With DFT-HSE06, we obtain for zirconium substituting for calcium (Zr<sub>Ca</sub>) (10-fold site) in Ca<sub>3</sub>SiO (Imma) (sublattice concentration 1/18) (remark: doubtful: it includes the strain energy of another functional's geometry) a substitution energy E<sub>sub</sub> of 1.82 eV. Calculations on Cu3SnSb (P21/m) with DFT-r2SCAN yield a cell volume per atom of 17.0 Å³/atom. With DFT-HSE06, we obtain for NaNiAsO4 (R-3) an a of 4.961 Å and a lattice constant c of 26.45 Å. When it is measured, a = 4.955, c = 26.47 Å. With DFT-HSE06, we obtain for a neutral niobium-on-molybdenum antisite defect (Nb<sub>Mo</sub>) in NbMoPt<sub>2</sub>Al<sub>4</sub> (Pmm2) (32-atom host supercell, chemical potentials taken from the elemental phases) (remark: doubtful: it includes the strain energy of another functional's geometry) an E<sub>f</sub> of -0.99 eV. With DFT-r2SCAN, we obtain for Pb substituting for Al (site 2 of 3) in Ti4MoAl3 (P4/mmm) (1 in 12) a D(E) averaged from about 0.4 eV below to about 0.4 eV above E<sub>F</sub> of 0.757 states/eV per atom. Calculations on Cl substituting for Se (site 2 of 4) in HfSnS2Se2 (P3m1) (1 in 16) with optB88-vdW (remark: doubtful: it includes the strain energy of another functional's geometry) yield a substitution energy E<sub>sub</sub> of -1.00 eV. With DFT-PBEsol, we obtain for the BaMnPtO<sub>6</sub>(11-20) surface (P312) (10.2 Å thick layer) a surface energy σ of 0.83 J m⁻². Calculations on a (110) film of Hf3RuPd2 (about 9 Å thick) with DFT-r2SCAN yield a workfunction of 4.04 eV.